Compound & Symmetry & Functional & 589 nm absorption coefficient due to k-conserving transitions [per μm] \\
\hline
Na3Ce2AgSe6 & C2/m & r²SCAN+rVV10 shifted to the HSE06 gap & 21 \\